Calculated properties

Q: What does r²SCAN+D3(BJ)-ATM give for V2AlC MAX phase [P63/mmc] (-2% uniaxial strain along [11-20])?
A: The electronic DOS in a window of about ±0.2 eV centered on the Fermi energy is 0.521 states/eV per atom, the strain energy per atom is 4.911 meV per atom and the uniaxial stress (+ tensile, − compressive) is -6.679 GPa.